Within DFT-PBEsol, orthorhombic Sc3GeTe2 (Immm, no. 71) (lattice fixed to that of Sc3SiTe2) (remark: without LO-TO splitting) is found to have a maximum zone-center phonon frequency (no LO-TO splitting) of 252 cm-1. Within SevenNet-l3i5 (machine-learned potential), trigonal ordered In0.25Al0.75As (P3m1, no. 156) (remark: without LO-TO splitting) is found to have a maximum zone-center phonon frequency (no LO-TO splitting) of 333 cm-1. Within DFT (r2SCAN), Au5Ag (P-62m) (+0.75% shear strain between [0001] and [11-20]) (remark: without LO-TO splitting) is found to have a maximum zone-center phonon frequency (no LO-TO splitting) of 143 cm-1. Within optB88-vdW, antiperovskite Sc3InN (-2.4% [110] uniaxial strain) (remark: without LO-TO splitting) is found to have a maximum zone-center phonon frequency (no LO-TO splitting) of 496 cm-1. trigonal BeZn3Te4 (P3m1, no. 156) was studied in DFT-PBEsol (remark: without LO-TO splitting), where its maximum zone-center phonon frequency (no LO-TO splitting) equals 461 cm-1. Within DFT-PBEsol, Pt6SiGe3 (C2/m) (+1.6% uniaxial strain along [100], other dimensions held) (remark: without LO-TO splitting) is found to have a maximum zone-center phonon frequency (no LO-TO splitting) of 273 cm-1. tetragonal LaRh2B2O (I4/mmm, no. 139) was studied in MACE-MPA-0 (machine-learned potential) (remark: without LO-TO splitting), where its maximum zone-center phonon frequency (no LO-TO splitting) equals 629 cm-1. Mg2ScNbO6 (Fm-3m) was studied in MACE-MPA-0 (machine-learned potential) (remark: without LO-TO splitting), where its maximum zone-center phonon frequency (no LO-TO splitting) equals 879 cm-1. trigonal CaLa2Te3 (P-3m1, no. 164) was studied in DFT-PBEsol (remark: without LO-TO splitting), where its maximum zone-center phonon frequency (no LO-TO splitting) equals 170 cm-1. Within PET-MAD-S 1.6 (machine-learned potential), monoclinic Hf2ZrTi3N6 (C2/m, no. 12) (-0.8% [100] uniaxial strain) (remark: without LO-TO splitting) is found to have a maximum zone-center phonon frequency (no LO-TO splitting) of 555 cm-1. α-iron disilicide (uniaxially strained by +2% along [001], zero transverse strain) was studied in hybrid DFT (HSE06) (remark: without LO-TO splitting), where its maximum zone-center phonon frequency (no LO-TO splitting) equals 541 cm-1. TaRu2Al (I-4m2) was studied in MACE-MPA-0 (machine-learned potential) (remark: without LO-TO splitting), where its maximum zone-center phonon frequency (no LO-TO splitting) equals 269 cm-1. ruthenium metal (+1.5% [11-20] uniaxial strain) was studied in DFT-PBEsol (remark: without LO-TO splitting), where its maximum zone-center phonon frequency (no LO-TO splitting) equals 265 cm-1. Within DFT-PBEsol, orthorhombic TaNb2Hg6In3 (Cmmm, no. 65) (lattice fixed to that of TaNb2Au6In3) (remark: without LO-TO splitting) is found to have a maximum zone-center phonon frequency (no LO-TO splitting) of 218 cm-1. CsPdBr3 (C2/m) (+4.5% biaxial strain in the (100) plane, other dimensions held) was studied in r2SCAN+D3(BJ)-ATM (remark: without LO-TO splitting), where its maximum zone-center phonon frequency (no LO-TO splitting) equals 255 cm-1. Within PET-OMat-S (machine-learned potential), hexagonal ScPtNiGa (P-6m2, no. 187) (remark: without LO-TO splitting) is found to have a maximum zone-center phonon frequency (no LO-TO splitting) of 252 cm-1. Within PET-OMat-S (machine-learned potential), LaFeF6 (Fm-3m) (+1.6% biaxial strain in the (110) plane, other dimensions held) (remark: without LO-TO splitting) is found to have a maximum zone-center phonon frequency (no LO-TO splitting) of 561 cm-1. trigonal Pt3Au2 (P-3m1, no. 164) was studied in SevenNet-l3i5 (machine-learned potential) (remark: without LO-TO splitting), where its maximum zone-center phonon frequency (no LO-TO splitting) equals 131 cm-1. tetragonal Ta8Ni3C (P422, no. 89) was studied in DFT (r2SCAN) (remark: without LO-TO splitting), where its maximum zone-center phonon frequency (no LO-TO splitting) equals 356 cm-1. Within DFT (r2SCAN), HgCd3O4 (Pmmm) (-1.5% uniaxial strain along [010]) (remark: without LO-TO splitting) is found to have a maximum zone-center phonon frequency (no LO-TO splitting) of 412 cm-1. tetragonal ZrAgAl2 (P4/mmm, no. 123) was studied in PET-MAD-S 1.6 (machine-learned potential) (remark: without LO-TO splitting), where its maximum zone-center phonon frequency (no LO-TO splitting) equals 308 cm-1. L10 CoPt (P4/mmm) (+2% uniaxial strain along [001], other dimensions held) was studied in SevenNet-l3i5 (machine-learned potential) (remark: without LO-TO splitting), where its maximum zone-center phonon frequency (no LO-TO splitting) equals 209 cm-1. wurtz-kesterite copper zinc silicon sulfide (+1.5% biaxial strain parallel to (001)) was studied in DFT-PBEsol (remark: without LO-TO splitting), where its maximum zone-center phonon frequency (no LO-TO splitting) equals 490 cm-1. Within DFT-PBEsol, trigonal Pb2Sn2ZnTe5 (P3m1, no. 156) (remark: without LO-TO splitting) is found to have a maximum zone-center phonon frequency (no LO-TO splitting) of 184 cm-1.